Crystal & Symmetry & Functional & E_form [eV per atom] \\
\hline
SnCu₂Tl₂S₄ & Ibam & r2SCAN+rVV10 & -0.4 \\